Simulation summary

Cu3Au-type Pt3In (100), terminated by PtIn over 2 Pt by r²SCAN => work function 4.54 eV
Sn2O3 (R-3) by r²SCAN+rVV10 => layer electron affinity 2.49 eV, layer thickness between outermost nuclei 4.42 Å, layer strain when freed 0.0 %, layer spacing in the crystal 6.87 Å, shortest contact between layers 3.93 Å
tetragonal Mn3Ge (I4/mmm), (101) surface, ending in half a plane of Mn over Mn and Ge by r²SCAN => surface energy 1.87 J/m²
Zn3In2Se6 (P3m1) by r²SCAN+rVV10 => calculated layer band gap 0.00 eV
AgBSe2 (I-42d), (101) surface, ending in Se over B, from the bulk band edges by r²SCAN => ionization potential 5.62 eV
Cr3RhN (111) (Pm-3m), terminated by N over Cr3Rh by r²SCAN => work function 5.10 eV
AgIn2AsS2 (I-4m2), hydrogen interstitial defect (H_i) by HSE06 => transition level above valence band (+1/0) 0.80 eV, transition level below conduction band (+1/0) 0.00 eV
Co3Ni4 (I4/mmm), (107) surface, ending in Co3Ni4 over Co3Ni4 by r²SCAN => surface energy 2.23 J/m²
fcc Pt, single gold impurity atom by r²SCAN (remark: it replaces Pt) => heat of solution from its element 0.28 eV, heat of solution at saturation 0.28 eV, change of volume 2.0 Å³ per solute atom, strongest binding with a neighbouring vacancy 0.00 eV
sphalerite ZnSe, vacancy-hydrogen pair (V_Zn–H_i) by HSE06 (remark: the host may rearrange around v_Zn–H_i(+1); the host may rearrange around v_Zn(+1)) => binding energy (positive if they attract) (Fermi level at the valence band's top) 1.13 eV
w-AlN, carbon-silicon pair (CN–SiAl) by HSE06 => transition level above valence band (+2/+1) 0.06 eV, transition level below conduction band (+2/+1) 5.54 eV, transition level above valence band (+1/0) 0.94 eV, transition level below conduction band (+1/0) 4.66 eV
NiBi (Cmcm), single copper impurity atom by r²SCAN (remark: it replaces Ni; with a chemical potential of 0.0 eV for the replaced atom) => heat of solution from its element 0.10 eV
Cu2Cd0.2Zn0.8GeTe4 (I-42m), random-alloy phase by HSE06 => calculated band gap with spin-orbit coupling 0.28 eV, calculated least direct gap 0.57 eV, calculated gap bowing 0.04 eV
SrMgB2O5 (001) (P2_1/c), terminated by O over Sr by r²SCAN => outer atoms move out from slab middle (O) -0.02 Å
ordered BeSiAs1.5P0.5 (100) (C2), terminated by half a layer of As over BeSi by r²SCAN => outer atoms move out from slab middle (As) 0.06 Å
rutile SnO2, zinc-zinc pair (ZnSn–ZnSn) by HSE06 (remark: the host may rearrange around Zn_Sn–Zn_Sn(+2)) => net spin moment (charge +2) 2 μB